NaSbSe2 (R-3m); r²SCAN with spin-orbit coupling; spin splitting at the valence edge in r2SCAN: 0.000 meV; Rashba coefficient of the valence edge in r2SCAN: 0.00 eV Å; spin splitting at the conduction edge in r2SCAN: 0.000 meV; Rashba coefficient of the conduction edge in r2SCAN: 0.00 eV Å; valley splitting of the valence edge in r2SCAN: 0.000 meV